First-principles data

According to LAK, rock-salt InN has a shear modulus (Hill average) of 100.1 GPa, a Young's modulus (Hill average) of 251.3 GPa, an elastic constant C11 of 267.5 GPa, an elastic constant C12 of 123.2 GPa and an elastic constant C44 of 124.6 GPa.
At the revPBE level, YGaN2 [R-3m] shows an energy of formation of -0.82 eV per atom.